r²SCAN+rVV10 predicts that Mg(OH)Cl [P6_3mc, hexagonal] has a net magnetic moment μ of 0.00 Bohr magnetons per atom.
HSEsol predicts that RbCdP [P-6m2] has a net magnetic moment μ of 0.00 Bohr magnetons per atom.
DFT-PBE gives SnSe2 [P-3m1, trigonal] a net magnetic moment μ of 0.00 Bohr magnetons per atom.
DFT-PBE gives ScNi2 [Fd-3m, cubic] a net magnetic moment μ of 0.00 Bohr magnetons per atom.
DFT-r2SCAN predicts that RbHfCl3 [P6_3/mmc, hexagonal] has a net magnetic moment μ of 0.00 Bohr magnetons per atom.
r²SCAN+rVV10 gives EuSiSe3 [P-1, triclinic] (remark: the magnetic order is undecided) a net magnetic moment μ of 1.40 Bohr magnetons per atom.
DFT-r2SCAN predicts that KNaZn2P2 [P-3m1] has a net magnetic moment μ of 0.00 Bohr magnetons per atom.
DFT-r2SCAN predicts that Eu3Pt3SiP2 [P-6m2, hexagonal] (remark: the magnetic order is undecided) has a net magnetic moment μ of 0.00 Bohr magnetons per atom.
DFT-r2SCAN predicts that Na2Ag2Sn [Fdd2, orthorhombic] has a net magnetic moment μ of 0.00 Bohr magnetons per atom.
r²SCAN+U predicts that KTiF3 [R-3m, rhombohedral] has a net magnetic moment μ of 0.00 Bohr magnetons per atom.
r²SCAN+D4 predicts that (SeS7)2(I2) [P-1, triclinic] has a net magnetic moment μ of 0.00 Bohr magnetons per atom.
DFT-r2SCAN gives Sc2VW2C5 [P-6m2, hexagonal] a net magnetic moment μ of 0.00 Bohr magnetons per atom.
DFT-r2SCAN predicts that orthorhombic Ba2In2O5 has a net magnetic moment μ of 0.00 Bohr magnetons per atom.
r²SCAN+rVV10 predicts that AgPbAuTeSe [Cmc2_1, orthorhombic] has a net magnetic moment μ of 0.00 Bohr magnetons per atom.
r²SCAN+U predicts that ZnSnF6 [R-3, rhombohedral] has a net magnetic moment μ of 0.00 Bohr magnetons per atom.
r²SCAN+U predicts that Ba2Ce2U3O11 [R-3m, rhombohedral] (remark: the magnetic order is undecided) has a net magnetic moment μ of 0.44 Bohr magnetons per atom.
DFT-r2SCAN gives CaSc3NiSi5 [Pmmn, orthorhombic] a net magnetic moment μ of 0.00 Bohr magnetons per atom.
DFT-r2SCAN gives RbK2BO3 [Pmmn, orthorhombic] a net magnetic moment μ of 0.00 Bohr magnetons per atom.
r²SCAN+rVV10 predicts that ScAl(SH)2S2 [P1, triclinic] has a net magnetic moment μ of 0.00 Bohr magnetons per atom.
r²SCAN+rVV10 predicts that Li2CeSe3 [Cmmm, orthorhombic] has a net magnetic moment μ of 0.00 Bohr magnetons per atom.
DFT-r2SCAN gives YbMg2As2 [P-3m1] a net magnetic moment μ of 0.00 Bohr magnetons per atom.
DFT-PBE gives ScHfNi [Fmmm, orthorhombic] a net magnetic moment μ of 0.00 Bohr magnetons per atom.
HSEsol gives NaAlS2 [Pmc2_1, orthorhombic] a net magnetic moment μ of 0.00 Bohr magnetons per atom.
DFT-r2SCAN gives BaOs2Ir4P2 [P4/mmm, tetragonal] a net magnetic moment μ of 0.00 Bohr magnetons per atom.